Calculated properties

PBEsol on HSE06 geometries predicts that the Zr vacancy in zircon (O4SiZr) (charge -1, spin 1/2, about C1 symmetry, nucleus: O with 1 Si at 1.61 Å and 2 Zr at 2.14 to 2.29 Å, 2.75 Å from the atom with the most spin) (remark: this charge is never the stable one; the state is in doubt) has an isotropic ¹⁷O hyperfine coupling a of -0.35 MHz, an axial ¹⁷O hyperfine coupling b (A∥ = a + 2b) of -5.98 MHz, a quadrupole coupling eQVzz/h of ¹⁷O of -2.19 MHz and a net spin on the atom (in its Voronoi cell) of 0.035 electrons.
PW6B95-D3(BJ)//ωB97X-D3(BJ) gives the reactant complex of the gas-phase abstraction TaH3Cp2 + O → TaH2Cp2 + OH (triplet) (remark: not checked against measurements; strong spin-orbit coupling is left out) an enthalpy at 298 K relative to the separated reactants of -48.2 kJ/mol.
binary-encounter-Bethe (BEB) theory on Hartree-Fock orbitals with an ωB97M-V threshold predicts that gaseous NiH(iPr-amd) (name: (N,N'-diisopropylacetamidinato)hydridonickel) (remark: not checked against measurements; its ionization threshold is unsure) has a total electron-impact ionization cross section at 50 eV of 24.6 Å², a total electron-impact ionization cross section at 70 eV of 26.5 Å², a total electron-impact ionization cross section at 100 eV of 26.3 Å², a total electron-impact ionization cross section at 200 eV of 21.5 Å², a total electron-impact ionization cross section at 500 eV of 13.1 Å² and a total electron-impact ionization cross section at 1000 eV of 8.05 Å².
DFT-r2SCAN gives an H atom (neighbours Ga at 1.55 Å (which has 3 O), Ga at 1.93 Å (4 O); nearest O at 2.42 and 2.47 Å) at an O vacancy with one H 2.9 Å away (charge -1; as H on metal; the missing O was bonded to 3 Ga; the metals nearest to the vacant site are Ga at 1.3 Å, Ga at 1.6 Å, Ga at 2.6 Å, Ga at 3.5 Å and Ga at 3.5 Å) in amorphous Ga2O3 (a-Ga2O3) (remark: such values missed their lab check, which had only other elements; a learned potential made the glass; metals trap two of the electrons) a quadrupole coupling C_Q of ²H of 0.101 MHz and a field-gradient asymmetry η of 0.03.